In2HgCu2Se3S2 (Cm, #8) | N12-SX | calculated band gap: 0.69 eV
TaSi2 (Cmcm, #63) | DFT (r2SCAN) | lowest optical phonon at the zone centre (negative if imaginary): 75.26 cm⁻¹
Mn2NbHf (P4/mmm, #123) | r²SCAN+rVV10 | density of states within about 0.2 eV of the Fermi level: 0.593 states/eV per atom | mean Fermi velocity: 4.589 10⁵ m/s | spin polarisation near the Fermi level: -51.90 % | largest spin moment on one atom: 0.578 μB
Sn5Ge4C3 (Cm, #8) | PET-OMat-S (machine-learned potential) | energy of formation: 0.45 eV/atom
NiIrMo2 (Pmmm, #47) | DFT (r2SCAN) | density of states within about 0.4 eV of the Fermi level: 0.726 states/eV per atom
Al2AgZr (P4/mmm, #123) | SCAN | volume: 17.4 Å³/atom
ZnAg2GeS4 (Pc, #7) | DFT (LDA) (remark: doubtful: it includes the strain energy of another functional's geometry) | energy of formation: -0.42 eV/atom; vs experiment: ZnAg2GeS4 (phase not stated): formation enthalpy -449.2 kJ/mol (298 K)
BaCdAgGe2 (I-4m2) | DFT (r2SCAN) | energy of formation: -0.41 eV/atom